First-principles data

At the r²SCAN level, TiNb3Ga4 (Pmn21) shows an avg. Im ε_inter for λ from 800 to 2500 nm of 46.

At the r²SCAN level, Zr₃Pd₄Zn₂ (C2/m, monoclinic) shows a CIE 1976 lightness of 74, a colour parameter a* of 2, a CIELAB yellow-blue coordinate b* of 6 and a chroma C* of 7.

According to r²SCAN, Ba₆NiZn (P3̄1c, trigonal) has an elastic modulus c11 of 19.8 GPa, an elastic modulus c12 of 7.0 GPa, an elastic modulus c13 of 6.0 GPa, an elastic modulus c33 of 21.7 GPa, an elastic modulus c44 of 5.9 GPa and an elastic modulus c15 of -1.9 GPa.

At the r²SCAN level, Y₄RuRh (I4₁/amd, tetragonal) shows an imaginary dielectric function ε2 (interband only) at 3 eV of 12 and an imaginary dielectric function ε2 (interband only) at 5 eV of 8.1.